When Y incorporated on the Ge sublattice in rutile germania (charge +1, spin 1, about C2v symmetry, nucleus: Ge with 6 O at 1.79 to 1.94 Å, 1.94 Å from the atom with the most spin, mean of 2 alike) is calculated with DFT-HSE06, the germanium-73 quadrupole coupling constant (QCC) is 29.8 MHz, the electric field gradient asymmetry parameter is 0.60, the Voronoi atomic spin population ρ is -0.009 electrons, the local s-channel spin population (PAW-sphere projection) is -0.003 electrons, the integrated p spin density inside the atomic PAW sphere is -0.007 electrons and the integrated d spin density inside the atomic PAW sphere is -0.002 electrons.